Simulation summary

Within rVV10, tetragonal CBrN (P4/nmm, no. 129) is found to have a CBM effective mass of 0.67 mₑ. tetragonal Sc2Ba2O5 (P4/mmm, no. 123) (6 GPa) was studied in DFT-HSE06, where its CBM effective mass equals 0.70 mₑ. Within TASK, rhombohedral PbLi2F6 (R3, no. 146) is found to have a CBM effective mass of 1.79 mₑ. Within rev-vdW-DF2, monoclinic Al2Se5 (C2/m, no. 12) (4.5 GPa) is found to have a CBM effective mass of 0.22 mₑ. LiIn2Se3I (Cm) was studied in rSCAN, where its CBM effective mass equals 0.24 mₑ. Ba2SrZr2TiO9 (P-3m1) was studied in DFT-r2SCAN, where its CBM effective mass equals 0.68 mₑ. trigonal SiC (P3m1, no. 156) (-2% [1-100] uniaxial strain) was studied in EV93, where its CBM effective mass equals 0.36 mₑ. In the lab, unstrained SiC (phase not stated) shows an electron mass of 0.6 m_e (mean value). cubic RhScLiSb (F-43m, no. 216) was studied in DFT-r2SCAN, where its CBM effective mass equals 0.48 mₑ. Within HSE06+D3, CClN (Pmmn) (remark: doubtful) is found to have a CBM effective mass of 0.74 mₑ. Within DFT-PBEsol, rhombohedral Ga4InPAs4 (R3m, no. 160) (6 GPa) is found to have a CBM effective mass of 0.08 mₑ. Within r²SCAN+D3(BJ)-ATM, tetragonal AuNa2K3O2Te (P-4m2, no. 115) is found to have a CBM effective mass of 1.02 mₑ. Within DFT-r2SCAN, tetragonal Pb4HgS3Se2 (I4/mmm, no. 139) is found to have a CBM effective mass of 0.26 mₑ. Cs3Au2I (P4/mmm) was studied in DFT-PBEsol, where its CBM effective mass equals 0.34 mₑ. Within r²SCAN+D4, C2H4N2S2 (P21/c) (at 3 GPa) (remark: doubtful) is found to have a CBM effective mass of 1.89 mₑ. Within DFT-r2SCAN, rhombohedral WSnAg2O6 (R3, no. 146) is found to have a CBM effective mass of 0.58 mₑ. Within DFT (LDA), triclinic C6H5BrN2 (P-1, no. 2) (remark: doubtful) is found to have a CBM effective mass of 7.94 mₑ. Within rev-vdW-DF2, orthorhombic AsNS2Cl6 (Immm, no. 71) (cell parameters taken from SbNS2Cl6) is found to have a CBM effective mass of 0.60 mₑ. SrZn7O8 (P3m1) was studied in DFT-r2SCAN, where its CBM effective mass equals 0.21 mₑ. Within DFT-r2SCAN, trigonal NiMnS2O8 (P-3m1, no. 164) (remark: doubtful) is found to have a CBM effective mass of 5.21 mₑ. Within DFT-HSE06, ZnCdH4F8 (F222) is found to have a CBM effective mass of 0.51 mₑ. monoclinic ordered GaTe0.25Se0.75 (Cm, no. 8) was studied in rev-vdW-DF2, where its CBM effective mass equals 0.10 mₑ. Within DFT-PBEsol, scheelite-type VYO4 (uniaxial strain ∥ [001]: -4.5%, transverse dimensions constant) (remark: doubtful) is found to have a CBM effective mass of 3.12 mₑ. Within rSCAN, monoclinic Pb3MgS4 (C2/m, no. 12) (+2% (001) biaxial strain, out-of-plane dimension fixed) is found to have a CBM effective mass of 0.28 mₑ. trigonal Pt2HfSe3Te3 (P31m, no. 157) was studied in r²SCAN-L (remark: doubtful), where its CBM effective mass equals 0.58 mₑ. Within r²SCAN+D3(BJ), C10H15N3O8 (P1) (remark: doubtful) is found to have a CBM effective mass of 5.13 mₑ. Within DFT-PBEsol, monoclinic ordered Mg0.5Zn0.5O (C2/m, no. 12) (+3% (001) biaxial strain, out-of-plane dimension fixed) is found to have a CBM effective mass of 0.24 mₑ. WSSe (P-6m2) (-0.5% biaxial strain in the (0001) plane) was studied in rev-vdW-DF2 (remark: doubtful), where its CBM effective mass equals 0.45 mₑ. trigonal Se (under +1.5% shear between [11-20] and [0001]) was studied in DFT-PBEsol, where its CBM effective mass equals 0.29 mₑ. trigonal ZnSr2O3 (P-3m1, no. 164) was studied in DFT (LDA), where its CBM effective mass equals 0.32 mₑ. Within DFT (LDA), cubic BaO (Pm-3m, no. 221) (cell parameters taken from SrO) is found to have a CBM effective mass of 0.38 mₑ. When unstrained BaO (phase not stated) is measured, the electron mass is 0.59 m_e (600 K, Hall mobility). Within DFT-HSE06, Li8TiSnO8 (Amm2) is found to have a CBM effective mass of 0.72 mₑ. Within DFT-PBEsol, monoclinic Mg5CaSe6 (C2/m, no. 12) (under biaxial strain of +0.8% in the (100) plane) is found to have a CBM effective mass of 0.34 mₑ.